Computed values

Interstitial Si in alpha-Al2O3 (R-3c) (charge +4) was studied in HSE, where its distance from Si to O (the 6 nearest O) equals 1.77 Å, its stretching force constant between Si and O (the 6 nearest O) equals 7.5 eV/Å², its distance from Si to Al (the 2 nearest Al) equals 2.32 Å and its stretching force constant between Si and Al (the 2 nearest Al) equals 13.4 eV/Å². Si substituting for In in Ga1 In1 O4 Zn1 (#160) (ordered model, charge +1) was studied in GGA-PBEsol (remark: its small supercell probably lowers the symmetry), where its distance from Si to O (the 2 nearest O) equals 1.87 Å, its stretching force constant between Si and O (the 2 nearest O) equals 1.9 eV/Å², its distance from Si to O (the 3rd to 5th nearest O) equals 1.88 Å, its stretching force constant between Si and O (the 3rd to 5th nearest O) equals 1.3 eV/Å², its distance from Si to O (the 6th nearest O) equals 1.90 Å and its stretching force constant between Si and O (the 6th nearest O) equals 0.3 eV/Å². Within GGA-PBEsol, Si on Be's site in wurtzite BeO (P63mc) (charge +2) is found to have a distance from Si to O (the 3 nearest O) of 1.64 Å and a distance from Si to O (the 4th nearest O) of 1.65 Å. Within HSE, Si substituting for Ga in β-Ga2O3 (tetrahedral Ga site, charge +1) is found to have a distance from Si to O (the nearest O) of 1.64 Å, a stretching force constant between Si and O (the nearest O) of 20.7 eV/Å², a distance from Si to O (the 2nd to 3rd nearest O) of 1.65 Å, a stretching force constant between Si and O (the 2nd to 3rd nearest O) of 19.6 eV/Å², a distance from Si to O (the 4th nearest O) of 1.66 Å and a stretching force constant between Si and O (the 4th nearest O) of 18.1 eV/Å².